DFT results

The point defect Sn_Si in Au₄Si (space group #20) (1 in 6) was studied in DFT-PBEsol, where its substitution energy equals 0.47 eV. The point defect H_O (4-fold site) in hafnium dioxide (space group #29) (1 in 16) was studied in AK13, where its net spin magnetization integrated over the cell equals 1 Bohr magnetons and its maximum spin magnetic moment on a single atom equals 0.248 Bohr magnetons. Ir₂ZrSc (space group #123) was studied in HSE03, where its DOS within ~0.4 eV of EF equals 0.443 states/eV per atom. Pb substituting for In (next to 2 Hg and 4 Te) in In2HgTe2 (space group P-1) (1 in 12) was studied in DFT-PBEsol, where its DOS within ~0.4 eV of EF equals 0.354 states/eV per atom. Within DFT-PBEsol, La substituting for Hf in Hf4Co7Ge6 (space group Im-3m) (1 in 8) is found to have a DOS within ~0.4 eV of EF of 0.505 states/eV per atom. Within HISS, a neutral Au-on-Pd antisite (site 2 of 2) in Sr8Pd5Au (space group I-4) (28-atom cell) is found to have a DOS within ~0.4 eV of EF of 0.434 states/eV per atom. Within DFT-PBEsol, the point defect V_Ag⁰ (site 2 of 2) in Ag₂CaTeSe₄ (space group #74) (32-atom cell) is found to have a DOS within ~0.4 eV of EF of 0.493 states/eV per atom. Within DFT-r2SCAN, the point defect Ir_Be in wurtzite-derived beryllium silicon nitride (1 in 8) is found to have a theoretical highest occupied to lowest unoccupied eigenvalue gap of 1.036 eV. ordered Cd₀.₄Hg₀.₄Zn₀.₂S (space group #8) was studied in DFT-PBEsol, where its effective mass of electrons equals 0.06 mₑ. Within DFT-r2SCAN, YCaS₂(112̄0) (space group #194) (3.9 Å film) is found to have a DOS within ~0.2 eV of EF of 0.609 states/eV per atom. The point defect V_In⁰ (site 1 of 2) in AlIn₂BSb₄ (space group #1) (32-atom cell, from the pure elements) was studied in N12 (remark: doubtful: it includes the strain energy of another functional's geometry), where its defect formation enthalpy ΔHf equals 1.17 eV. Experiment gives InSe (phase not stated) a band gap of 1.3 eV (298 K, direct, bulk). indium(II) selenide (space group #2) was studied in HSE06+D3 (remark: doubtful: it relaxed to a cell whose proportions differ from the given one's by over 8%), where its theoretical energy band gap equals 1.89 eV. AgZrHf (space group #123) was studied in vdW-DF-cx, where its DOS within ~0.2 eV of EF equals 0.524 states/eV per atom. The point defect Ru_Ir in CuIr₂Ta (space group #139) (1 in 16) was studied in r2SCAN+D3(BJ)-ATM, where its DOS within ~0.4 eV of EF equals 0.565 states/eV per atom. Sn₂Au₃Sb(001) (space group #15) (9.5 Å film) was studied in r2SCAN+D3(BJ)-ATM (remark: doubtful), where its DOS within ~0.2 eV of EF equals 0.358 states/eV per atom. The point defect Ti_Ta⁰ in TaTi₃C₂ (space group #194) (48-atom cell) was studied in DFT-r2SCAN, where its DOS within ~0.4 eV of EF equals 0.581 states/eV per atom.